First-principles data

orthorhombic Pt$_{12}$Co$_5$Fe (space group Cmmm) was studied in DFT (r2SCAN), where its density of states at the Fermi level equals 0.53 per eV per atom. monoclinic LaAtCl$_2$ (space group P2$_1$/m) was studied in hybrid DFT (HSE06), where its computed E$_g$ (direct) equals 3.55 eV, its computed SOC-corrected band gap equals 2.80 eV and its computed spin-orbit-corrected direct band-gap energy equals 2.80 eV. (NH4)2BeF4 (space group Pnma) was studied in DFT (r2SCAN), where its E$_g$ (r2SCAN, no SOC) equals 7.61 eV. monoclinic Au$_2$BaGeSe$_2$S$_2$ (space group C2) was studied in r2SCAN+rVV10, where its Ge quadrupolar coupling magnitude equals 1.67 MHz, its highest-frequency Ge NQR line equals 0.275 MHz, its electric field gradient V$_{zz}$ at Se equals -28.8 ×10²¹ V/m², its electric field gradient asymmetry η at the selenium nucleus equals 0.87, its electric field gradient V$_{zz}$ at S equals -12.5 ×10²¹ V/m² and its electric field gradient asymmetry η at the sulfur nucleus equals 0.90. orthorhombic InNaK$_2$As$_2$ (space group Ibam) was studied in r2SCAN+rVV10, where its electric field gradient V$_{zz}$ at As equals -14.9 ×10²¹ V/m², its electric field gradient asymmetry η at the arsenic nucleus equals 0.11, its As quadrupolar coupling magnitude equals 112 MHz and its highest-frequency As NQR line equals 56.0 MHz. Cs3K(NO3)2 (space group P-3m1) was studied in DFT (r2SCAN), where its hole effective mass m$_h$* in the (001) plane equals 40 m0. orthorhombic ZnAu$_2$Pd$_3$ (space group Cmmm) was studied in DFT (r2SCAN), where its mean imaginary part of the interband dielectric function from 800 to 2500 nm equals 26. triclinic C$_{35}$H$_{24}$N$_2$O$_{14}$Rh$_2$ (space group P-1) was studied in r2SCAN+rVV10, where its C45 equals -0.5 GPa, its C46 equals -0.8 GPa and its C56 equals 0.0 GPa. Within r2SCAN+rVV10, monoclinic TlRbSe$_5$ (space group Cm) is found to have a n(Rb 4p) per atom summed over filled states of 6.0, a normalized first moment of the occupied Rb 4p projected density of states about the VBM of -10.87 eV, a n(Tl 6s) per atom summed over filled states of 1.9, a normalized first moment of the occupied Tl 6s projected density of states about the VBM of -4.91 eV, a n(Tl 6p) per atom summed over filled states of 1.0 and a n(Se 4p) per atom summed over filled states of 4.2. rhombohedral Zn$_2$Rh$_7$Ca$_3$ (space group R-3m) was studied in DFT (r2SCAN), where its electric field gradient V$_{zz}$ at Zn equals -8.07 ×10²¹ V/m², its electric field gradient asymmetry η at the zinc nucleus equals 0.00, its Zn quadrupolar coupling magnitude equals 23.8 MHz and its highest-frequency Zn NQR line equals 7.14 MHz. Within r2SCAN shifted to the HSE06 gap, trigonal TlCdIrH$_6$ (space group P312) is found to have a static refractive index n(0) of 2.33, a high-frequency dielectric constant ε$_∞$ of 5.41, an index of refraction at 589 nm of 2.45, a birefringence Δn at long wavelengths of 0.034, a birefringence at 589 nm of 0.043 and a threshold energy for direct absorption of 1 per micrometer of 3.64 eV. monoclinic Rh$_2$Zr$_3$Hf$_2$ (space group C2/m) was studied in DFT (r2SCAN), where its average QTAIM charge of Hf equals 0.79 e, its average QTAIM charge of Zr equals 0.95 e and its average QTAIM charge of Rh equals -2.22 e.